DFT results

According to PBE, AlTaO4 (Pbcn) (-2% biaxial strain in the (100) plane) (remark: doubtful: the k-points may have missed a band edge, or a crossing of bands) has a hole effective mass mh* harmonically averaged over directions of 1.488 m₀.

According to CHGNet 0.3.0 (machine-learned potential), PdNiGe2 (P2_1/m, monoclinic) (+1.5% biaxial strain in the (010) plane) has an energy relative to the unstrained structure of 1.165 meV/atom and an avg. in-plane stress (+ = tension) of 0.731 GPa.